Computed values

YF3(010) surface, ligand transfer F* + AlCl(CH3)2 → CH3* + AlFCl(CH3), which hands CH3 to a top Y atom (originally bonded to 8 F), 1.66 nm² cell by ωB97M-V//r2SCAN+rVV10 (remark: not checked against measurements) -> energy of adsorption before the reaction step (negative if bound) -1.56 eV, ΔE_rxn (separated reactants → separated products) 0.96 eV, reaction energy to the adsorbed products, referenced to the separated reactants, excluding desorption -1.18 eV, energy change on desorption of the gaseous product 2.14 eV
gaseous SnCl3(NH2) by PBE0-D3(BJ) -> smallest Sn-Cl interatomic distance, central atom to ligand 2.297 angstrom, longest Sn–Cl coordination distance at the Sn center 2.312 angstrom, d_Sn-N (central atom-ligand bond) 1.997 angstrom, IAO charge on the central Sn 1.38 e, central-atom Sn charge from Bader charge analysis 2.09 e
MoSi2(112) surface reaction cyclo[CH2CH2CH2CH2CH2CH2]* → cyclo[CH2CH2CH2CH2CH2CH]* + H* (tetragonal crystal structure, silicon termination) by RPBE//rev-vdW-DF2 (remark: not checked against measurements) -> reaction energy E_rxn, non-interacting separate adsorbates -0.50 eV
gas-phase dissociation iBu⁺ (rearranged) → C3H6 + CH3⁺, parent molecule: isobutyl radical by ωB97M-V//ωB97X-D3(BJ) (remark: not checked against measurements) -> energy of dissociation at 0 K 4.31 eV
elementary step CH3CO* + * → CH2CO* + H* on CoSi2(111) with Si termination by rev-vdW-DF2 (remark: this method missed its lab check) -> energy barrier for the surface reaction from the adsorbed initial state 1.29 eV
amorphous InGaZnO4, O atom (bonded to 2 Ga and 1 Zn; 3.69 Å from the defect) at an O vacancy holding one H (charge +1; as H on metal; the missing O was bonded to 3 In and 1 Zn; nearest metals In at 2.1 Å, In at 2.3 Å, In at 2.4 Å, Zn at 2.4 Å and Zn at 3.0 Å) by HSE06 on r2SCAN geometries (remark: such values missed their lab check; a learned potential made the glass) -> ¹⁷O quadrupole coupling constant (C_Q) 3.99 MHz
bare Ru(0001), reaction Ru(EtCp)(NC4H4) → C11H12NRu* + H* (by C-H scission; Ru(EtCp)(NC4H4) = (ethylcyclopentadienyl)(pyrrolyl)ruthenium) at a full inhibitor layer of butanethiol (bound by BuSH → C4H9S* + ½ H2; 5.7 per nm²), 1.57 nm² cell by optB88-vdW//r2SCAN+rVV10 (remark: not checked against measurements; from a constrained structure, not a true saddle; the inhibitors move aside, over an unknown barrier) -> transition-state energy relative to the separated reactants 5.17 eV, barrier height measured from the adsorbed state 5.86 eV, ΔE‡ shift of the TS level by the inhibitor (inhibited − uninhibited, best site on each) 8.10 eV
CoCp(CO)2 adsorbed on Si(100)-(2×1), with one NH2 and one H on each dimer, and every NH2 on the same side of the row, coverage 0.85 per nm², intact by rev-vdW-DF2//r2SCAN+rVV10 (remark: not checked against measurements) -> E_ads (negative for stable adsorption) -0.54 eV
rhombohedral BTO, Cu_i center by r2SCAN with HSE06 band edges (remark: a lower state may be missing; such peaks were too low in GaN) -> luminescence band maximum for radiative capture of an electron by the defect with charge +3 1.78 eV
single gas-phase pair of neutral Nb and Ag atoms, lowest electronic state found, relative to the separate atoms by scalar-relativistic LDA (remark: not checked against measurements) -> E_int at R = 1.3 Å 50.55 eV, E_int at R = 1.4 Å 32.08 eV, E_int at R = 1.5 Å 20.09 eV, E_int at R = 1.6 Å 12.29 eV, E_int at R = 1.8 Å 3.807 eV, E_int at R = 2 Å 0.090 eV
NiSi(010) (clean surface, Pnma indexing, b = shortest axis), C atom (in C4F5; bonded to F and 2 C, and to Si of the surface) of reacted hexafluorobutadiene (split into C4F5 (on Ni and Si) and F (on Si)), coverage 0.89 per nm² by r2SCAN ΔSCF on r2SCAN+rVV10 geometries (remark: its lab check passed, but had no case like this; the thin slab distorts; the surface is metastable, as it has a lower form; other products may be lower) -> Fermi-referenced C 1s XPS binding energy calibrated to a single measured peak 285.73 eV
amorphous indium gallium zinc oxide with an atomic ratio of In:Ga:Zn = 1:3:6, O atom (bonded to 2 Ga and 1 Zn; 3.79 Å from the defect) at an O vacancy (charge 0; the missing O was bonded to 1 In, 1 Ga and 1 Zn; nearest metals Ga at 1.7 Å, In at 1.8 Å, Zn at 2.5 Å, Zn at 3.3 Å and Zn at 3.5 Å) by DFT (r2SCAN) (remark: not checked against measurements; a learned potential made the glass; with the core hole its sign may differ) -> O 1s binding energy shift in the initial-state approximation, relative to the O mean in the pristine film -0.25 eV, O 1s BE shift (initial state only, same atom, defective minus pristine) -0.02 eV
second intermediate in the aqueous cleavage of the Si-N bond of SiF3-NHSiH3 (a cluster model of silicon nitride) by HF with H3PO4, 3 further explicit waters, etchant at 1 mol/L, its parts already together, associative path; at this point: adduct by B3LYP-D4/C-PCM -> length of the Si–N bond to the leaving group 1.919 angstrom
HfSiO4 in the amorphous state, reaction Hf-O + HCl → Hf-Cl + H-O of one molecule with one Hf-O bond, at one 2.11 Å bond picked as typical, with the attacked Hf bonded to 6 O, and the leaving O to 1 Si and 2 Hf at angles of 92° and 135° to the bond by r2SCAN on r2SCAN+rVV10 geometries (remark: the same calculation in r2SCAN+rVV10 missed its lab check on reaction energies; a learned potential made the glass; other bonds change too; the search is unsure in glasses with a metal; the attacked bond doesn't fully break) -> ΔE_rxn (vs. free molecule + empty glass, negative = favourable) 1.12 eV
B-doped β-Ga2O3 (C2/m, 4.17% of Ga sites substituted, 1.6×10²¹ cm⁻³), periodic array of neutral dopants, site beside 4 O, at the undoped r2SCAN lattice, site symmetry m, no spin-orbit coupling by LAK on r2SCAN geometries (remark: not checked against measurements; another form is close in energy, and other methods may prefer it) -> number of mobile carriers per dopant in the bands of the host 0.00
Mo (space group Im-3m), interstitial H, under 1 bar of H2, if no compound forms by RPBE on rescaled r2SCAN geometries -> log₁₀ solubility of H (H/host atomic ratio) at 100 °C -13.4, log₁₀ solubility of H (H/host atomic ratio) at 400 °C -8.7, log₁₀ solubility of H (H/host atomic ratio) at 800 °C -6.6